Q: What does PBE+D3(BJ) give for an atomically thin sheet of STeW (P63mc, No. 186) (2-layer)?
A: The cleavage energy Ecl is 0.82 J m⁻².